Computed values

Compound  Symmetry  System  Theory  Remark  Result
Sn5Ge3O8  Pmm2  Sb substituting for Sn (site 4 of 5), 1 in 10  rev-vdW-DF2  doubtful: two programs disagree under rev-vdW-DF2  substitutional energy 1.33 eV
Ga3 Ge2 Ni1 Sc3 (10-10)  P-62m, hexagonal  5.7 Å film  HSE06 hybrid DFT  -  density of electronic states g(E) within roughly 0.2 eV on either side of the Fermi level 0.272 states/eV per atom